When monoclinic Ag1 Cd7 Mg23 O32 Tl1 in Cm is calculated with r2SCANh, the mean atomic volume is 12.9 A^3/atom. When monoclinic Ga1 Nb1 O48 Si22 in C2 is calculated with HSE06, the calculated electronic band gap Eg with SOC included is 4.91 eV. We ran r²SCAN on trigonal O5 Pm2 Se1 Y2 in P-3m1 and found that its formation energy is -3.55 eV/atom. When orthorhombic Ag2 Hg2 Li1 Mg2 S10 Tl3 (011) in C222 is calculated with r²SCAN, the γ_surf is 0.40 J m⁻². When tetragonal Ga2 P1 Sb1 in I-42d is calculated with HSE06, the calculated band gap is 1.62 eV. We ran r²SCAN on a neutral Mg vacancy in Mg2FeIr5B2 in P4/mbm and found that its vacancy-induced Δμ_tot is 0.03 μB. When monoclinic Hf2 O3 S1 in P2_1/c is calculated with r²SCAN, the mean atomic volume is 12.6 A^3/atom. We ran r²SCAN on monoclinic O11 Se3 V2 in P2_1/c and found that its net magnetization is 0.00 μ_B/atom.